Crystal; System; Theory; Remark; Result
tetragonal CuAl₂(110) deposited on rhombohedral CaPdF₆(01-12); -; r2SCAN+rVV10; -; "shortest distance across 1.69 Å; interface dipole -3.29 eV"
hexagonal CdS(10-10)/rhombohedral LaSb₅O₁₂(10-11) heterointerface; -; r2SCAN+rVV10 with HSE06 band edges; -; "valence offset (film less substrate) 1.29 eV; conduction offset (film less substrate) -1.22 eV"
Fm-3m ScSe(100) on P-3m1 CaCd2As2(0001); -; r2SCAN+rVV10; this method failed a lab check: work of separation; work of separation 0.73 J/m²
amorphous Mg0.6Ga0.4O1.2 on monolayer WSe2; -; r²SCAN; "a learned potential made the glass; this method failed its lab check"; "insulator density 3.887 g/cm³; insulator's optical permittivity 3.088"
tetragonal SeO₂(100) deposited on tetragonal ZrSiO₄(110); -; r2SCAN+rVV10; -; "work of separation 0.48 J/m²; shortest distance across 2.30 Å; interface dipole -0.29 eV"
a-Si₀.₉Al₀.₁O₁.₉₅/4H-SiC insulator-semiconductor interface; -; r²SCAN; a learned potential made the glass; "insulator density 2.259 g/cm³; insulator's optical permittivity 2.162"
Re₃Ru gate electrode on a-Al₂O₃; -; r²SCAN; a learned potential made the glass; "work function of the parted electrode 4.444 eV; unrelaxed work of separation 1.946 J/m²"
GdB2 on 3C-SiC(110); -; r²SCAN; -; interface energy 1.99 J/m²
monoclinic Lu₂SiO₅(10-1) deposited on hexagonal GdInO₃(10-10); -; r2SCAN+rVV10; -; "work of separation 2.40 J/m²; shortest distance across 2.13 Å; interface dipole 1.47 eV"
hexagonal MoS₂(0001) deposited on cubic AlAs(110); -; r2SCAN+rVV10; -; "work of separation 0.25 J/m²; shortest distance across 3.45 Å; interface dipole 0.14 eV"
cubic LaSn₃(100) deposited on cubic TiC(100); -; r2SCAN+rVV10; -; "work of separation 1.59 J/m²; shortest distance across 2.28 Å; contact potential -0.05 eV"
1L-WS₂ in contact with Al(100); -; r2SCAN+rVV10 with HSE06 band edges; this method failed a lab check: a barrier's change between two contacts, against spectra; "electron barrier 0.643 eV; hole barrier 1.423 eV"
amorphous Ti0.7Nb0.3O1.84N0.2 on GaN; -; dielectric-dependent PBE0; a learned potential made the glass; theoretical insulator gap 4.100 eV
tetragonal ZrSiSe(001) deposited on rhombohedral NaHoS₂(10-14); -; r2SCAN+rVV10; this method failed a lab check: work of separation; work of separation 0.36 J/m²
junction between In₀.₅₆₂₅Al₀.₄₃₇₅As₀.₈₇₅Sb₀.₁₂₅ and AlGaSb (Al fraction 0.375), coherently strained to (110)-oriented GaP₀.₁₂₅Sb₀.₈₇₅; -; HSE06 + SOC; -; "electron barrier from the first layer into the second 0.686 eV; hole barrier from the first layer into the second -0.647 eV; theoretical first layer's gap 0.870 eV; theoretical second layer's gap 0.908 eV"
PdIn on AlN(000-1); -; r2SCAN with HSE06 band edges; this method failed its lab check; "electron barrier 3.74 eV; hole barrier 1.87 eV"
rhombohedral LaAlO₃(11-20) deposited on cubic Gd₂Sn₂O₇(110); -; r2SCAN+rVV10; -; "work of separation 1.06 J/m²; shortest distance across 1.92 Å; interface dipole 1.55 eV"
hexagonal Ti₂AlC(0001) deposited on tetragonal SrCu₂O₂(100); -; r2SCAN+rVV10; -; "shortest distance across 1.98 Å; interface dipole 2.17 eV"
amorphous SiO₂/largely crystalline HfO₂ stack with an Ra–Zr oxide layer (50% Ra, 50% Zr) at a total cation areal density of 10.9×10¹⁴ cm⁻²; -; r²SCAN; "a learned potential made the glass; this method failed its lab check"; "threshold shift -0.946 V; added thickness 4.781 Å; energy per cation from its crystalline oxide -0.462 eV"
monolayer InSe on Ag(100); -; r2SCAN+rVV10 with HSE06 band edges; this method failed a lab check: a barrier's change between two contacts, against spectra; "electron barrier 0.099 eV; hole barrier 2.313 eV"
crystalline Nb₃YN₄ gate electrode on a-ZrO₂, with 7 O/nm² at the interface; -; r2SCAN with HSE06 band edges; "a learned potential made the glass; doubtful"; hole barrier 3.243 eV
monoclinic Al₂O₃(100) deposited on tetragonal MgF₂(100); -; r2SCAN+rVV10; -; "work of separation 1.00 J/m²; shortest distance across 1.84 Å; interface dipole -1.06 eV"
N in place of Si at the interface of C49-TiSi2(021) on Si(110); 1.19×10¹⁴ per cm²; r²SCAN; "another sort of site lies lower; a lone dopant may differ; an idealized interface; this method failed its lab check"; shift of the electron barrier (doped less clean) -0.15 eV
junction between SiGe (Ge fraction 0.78125) and Si, coherently strained to (001)-oriented Si; -; HSE06 + SOC; -; "electron barrier from the first layer into the second -0.287 eV; hole barrier from the first layer into the second 0.820 eV; theoretical first layer's gap 0.590 eV; theoretical second layer's gap 1.123 eV"